Calculated properties

indium(III) nitride (InN) in P6$_{3}$mc, P solute atom at an N lattice site near the I2 SF on (0001), charge 0; r²SCAN; Bader charge of P at the site nearest the fault plane -1.07 e; nearest-neighbour distance of P at the site closest to the fault plane 2.437 Å; net atomic charge of P from Bader analysis, far from the fault -1.10 e; distance between P and its closest neighboring atom, far from the fault 2.435 Å; relaxation volume at a bulk-like site far from the fault plane 15.9 Å3
zinc-blende InP in F-43m, P on In's site, charge 0, atom: P with 3 P at 2.24 Å, part of the defect; r²SCAN; ground-state Bader charge of P 0.00 e; Δq$_{Bader}$(P) relative to the pristine bulk 0.82 e
bixbyite In2O3 in Ia-3, P on O's site, charge +1, atom: P with 1 O at 1.70 Å and 3 In at 2.34 to 2.53 Å, part of the defect; r²SCAN; ground-state Bader charge of P 0.03 e
cobalt metal (Co) in P6$_{3}$/mmc, (0001) cleavage with P replacing Co atoms at the fracture plane, 4.78 P per nm² or 1 per 4 primitive cells of the plane, neutral cell, cut between atomic planes 1.98 Å apart, with P on the relaxed surface after cleaving; PBEsol; Bader charge on P -0.46 e; closest P-Co contact 2.368 Å; z(P) − z(topmost host atom) -0.05 Å; magnetic moment on the P atom 0.02 Bohr magnetons
an extra P atom in amorphous Ta4N5, relaxed from the largest voids, mean over sites; r²SCAN (remark: a learned potential made the glass); Bader effective charge of P at the easiest hop's saddle, positive for electron loss -0.47 e; V$_{Bader}$(P) at the lowest-barrier saddle point 17.9 Å3; magnetic moment on P at the transition state for the lowest-energy-barrier hop 0.0 Bohr magnetons; d$_{min}$(P–X), X = any atom, at the lowest-energy-barrier saddle point 2.08 Å
interstitial P in amorphous W$_{2}$N, relaxed from the largest voids, mean over sites; r²SCAN (remark: a learned potential made the glass); Bader partial charge of phosphorus at rest, not at the saddle point -0.99 e; V$_{B}$(P), relaxed site 16.5 Å3; on-site magnetic moment of phosphorus in its relaxed configuration 0.0 Bohr magnetons; first-neighbour distance of the P atom at its local energy minimum 2.39 Å
carborundum (SiC) in P6$_{3}$mc, one P atom replacing one Si atom at the (4,2)-type single Shockley SF on (0001), 6H polytype, Zhdanov numbers counted towards the Si face, charge +1; r²SCAN; Bader charge of P at the site nearest the fault plane 2.50 e; nearest-neighbour distance of P at the site closest to the fault plane 1.822 Å; net atomic charge of P from Bader analysis, far from the fault 2.53 e; distance between P and its closest neighboring atom, far from the fault 1.82 Å
indium(III) arsenide (InAs) in F-43m, P_As at the (110) APB, after sliding sideways from the ideal structure, charge 0; r²SCAN; Bader charge of P at the site nearest the fault plane -0.71 e; nearest-neighbour distance of P at the site closest to the fault plane 2.351 Å; net atomic charge of P from Bader analysis, far from the fault -0.96 e; distance between P and its closest neighboring atom, far from the fault 2.573 Å; relaxation volume at a bulk-like site far from the fault plane -6.1 Å3
wolfram (W) in Im-3m, interstitial phosphorus (P$_{i}$), most stable site, P next to 6 W; r²SCAN; Bader charge on P -1.12 e; phosphorus atomic volume V from Bader partitioning 12.7 Å3